Simulation summary

formula	space group	theory	volume [Å³ per atom]
As3 Ga2 In2 Li1 Se2	I-4m2, no. 119	r²SCAN+rVV10	24.9